Q: What does rev-vdW-DF2 give for a 2D form of trigonal GeSeTe in P3m1 (1-layer) (remark: doubtful)?
A: The vacuum work function is 5.34 eV.

Q: What does r2SCAN-L give for W incorporated on the Ta sublattice in a sheet of PtTa2Se6 (1 out of 6) (remark: doubtful)?
A: The vacuum work function is 4.90 eV.